Q: What does r²SCAN give for trigonal BaPt2O6(10-12) surface (space group P-31m, No. 162) (top layer O, then Pt)?
A: The vertical relaxation of surface oxygen (negative towards the centre of the slab) is -0.35 Å.

Task: estimate the PBE0 result for a substitutional Lu impurity at the Hf site paired with a substitutional N impurity at the O site (Lu_{Hf}–N_{O}) in m-hafnium oxide (remark: the host may rearrange around Lu_Hf–N_O(+4); the host may rearrange around Lu_Hf–N_O(+3)).
Answer: (+4/+3) CTL above the VBM 1.07 eV

Task: estimate the HSE06 result for orthorhombic K2InCl5·H2O(100) surface (space group Pnma, No. 62) (top layer Cl, then O, from the bulk band edges).
Answer: valence band maximum below the vacuum level 8.5 eV

Q: What does r2SCAN with HSE06 band edges give for interstitial Ta in LuTaO4 (space group I41/a) (in the growth that favours it most) (remark: further charges may be stable; From another starting structure this defect rearranged the whole cell, so a lower form exists, its energies are upper limits, and its levels may be wrong)?
A: The formation energy in the -1 charge state with the Fermi level at the valence band maximum is 10.39 eV.

Task: estimate the r²SCAN result for monoclinic Sr8Mn2FeN8(010) surface (space group C2/m, No. 12) (top layer Sr8Mn2FeN8, then Sr8Mn2FeN8).
Answer: vertical relaxation of surface nitrogen (negative towards the centre of the slab) -0.10 Å, vertical relaxation of surface manganese (negative towards the centre of the slab) -0.13 Å and vertical relaxation of surface iron (negative towards the centre of the slab) -0.07 Å

Task: estimate the r2SCAN+rVV10 result for tetragonal ZnInGaSe4(100) surface (space group I-4, No. 82) (top layer 2 Se, then ZnInGa).
Answer: surface energy per unit area 0.6 J/m2

Q: What does r2SCAN with HSE06 band edges give for a substitutional F impurity at the O site (F_{O}) in orthorhombic MgCoBO4 (space group Pnma, No. 62) (Wyckoff position 8d at (0.15, 0.54, 0.28))?
A: The free-to-bound emission linewidth at room temperature (hole capture in charge state 0) is 0.65 eV.

Q: What does RPA+ on HSE06's orbitals give for P migration by the interstitial mechanism in GaAs (zinc-blende, charge +1)?
A: The migration energy for three-dimensional diffusion is 0.68 eV.

Q: What does r²SCAN give for orthorhombic NiSbTe(011) surface (space group Pmn2_1, No. 31) (top layer a half layer of Te, then Sb)?
A: The surface energy averaged over both terminations is 0.54 J/m2 and the average tensile surface stress (τ11 + τ22)/2 is 1.5 N/m.

Task: estimate the HSE06 result for rhombohedral CaMn(BO3)2(01-12) surface (space group R-3, No. 148) (top layer a half layer of O, then B, O, a half layer of O and CaMn, from the bulk band edges).
Answer: E_vac − E_CBM 4.8 eV

Task: estimate the r²SCAN result for the (01-12) surface of Ba3ZrSn2O9 (space group P-3m1) (ending in half a plane of O over BaSnO, 2 O and BaZrO).
Answer: vertical relaxation of surface oxygen (negative towards the centre of the slab) 0.38 Å

Q: What does r2SCAN+rVV10 give for the (111) surface of tetragonal K2PtBr4 (potassium tetrabromoplatinate(II)) (space group P4/mmm, No. 123) (top layer Br, then K2PtBr2, from the bulk band edges)?
A: The E_vac − E_CBM is 4.2 eV.

Q: What does r2SCAN with HSE06 band edges give for a Cu vacancy defect (v_{Cu}) in monoclinic Cu2TiSe3 (space group C2/m, No. 12) (Wyckoff position 4i (0.29, 0, 0.56), at the chemical potential limit that most favours the defect)?
A: The formation energy in the 0 charge state with the Fermi level at the valence band maximum is 0.39 eV and the formation energy in the -1 charge state with the Fermi level at the valence band maximum is 0.41 eV.

Q: What does r2SCAN+U give for the (10-12) surface of CsFe3(SeO3)2F6 (space group P-3m1) (ending in F over O, from the bulk band edges)?
A: The E_vac − E_CBM is 5.2 eV.

Task: estimate the HSE06 result for C on P's site next to Zn on In's site in zinc-blende InP (space group F-43m) (remark: C_P–Zn_In(+2) can rearrange into a lower defect; the host may rearrange around C_P–Zn_In(+2)).
Answer: (+2/−1) CTL above the VBM 0.13 eV and (+2/−1) CTL below the CBM 1.22 eV

Task: estimate the HSE06 result for the (20-1) surface of Ba2Sb2O2Se3 (space group C2/m) (ending in Se over Sb, from the bulk band edges).
Answer: E_vac − E_CBM 3.2 eV

Task: estimate the r²SCAN result for a substitutional Al impurity at the Y site paired with a substitutional F impurity at the O site (Al_{Y}–F_{O}) in cubic yttrium oxide (space group Ia-3, No. 206).
Answer: lowest calculated energy vs. the NN pair (charge +1, separation 4.97 Å) 0.60 eV and lowest calculated energy vs. the NN pair (charge +1, separation 5.23 Å) 0.37 eV

Q: What does r²SCAN give for a neutral Sn vacancy defect (v_{Sn}) in hexagonal ErPdSn (space group P-62m, No. 189) (Sn-rich chemical potentials) (remark: ends as Pd on Sn's site beside a vacancy of Pd)?
A: The formation energy of the unrelaxed defect is 2.53 eV and the change in net magnetisation with 4f moments omitted is 0.0 μB.

Q: What does DD-RSH-CAM give for an As vacancy defect (v_{As}) in cubic ordered GaAs0.875P0.125 (space group F-43m, No. 216) (Wyckoff site 4a, x = 0, y = 0, z = 0) (remark: further charges may be stable)?
A: The (+3/+1) CTL above the VBM is 0.04 eV, the (+3/+1) CTL below the CBM is 1.59 eV, the (+1/0) CTL above the VBM is 1.63 eV and the donor ionization energy (+1/0) is 0.00 eV.

Q: What does r²SCAN give for the (100) surface of NbMo7 (space group P4/mmm) (ending in 4 Mo over NbMo3)?
A: The E_vac − EF is 4.5 eV.

Task: estimate the r2SCAN+rVV10 with HSE06 band edges result for a substitutional O impurity at the N site (O_{N}) in triclinic C6H3N2SBr (space group P-1, No. 2) (Wyckoff site 2i, x = 0.31, y = 0.73, z = 0.94) (remark: further charges may be stable).
Answer: (+1/0) CTL above the VBM 1.03 eV and donor ionization energy (+1/0) 2.21 eV

Task: estimate the r2SCAN+rVV10 with HSE06 band edges result for a substitutional Si impurity at the Al site (Si_{Al}) in chalcopyrite lithium aluminum telluride.
Answer: free-to-bound emission linewidth at room temperature (hole capture in charge state 0) 0.34 eV

Q: What does r²SCAN give for orthorhombic Bi3PtO7(110) surface (space group C222_1, No. 20) (top layer 2 Bi, then 2 O)?
A: The E_vac − EF is 4.3 eV.

Task: estimate the HSE06 result for a substitutional N impurity at the O site paired with a La vacancy defect (N_{O}–v_{La}) in A-lanthanum oxide (remark: N_O–v_La(+4) may not be converged).
Answer: defect magnetic moment μ in the q = +4 state 0 μB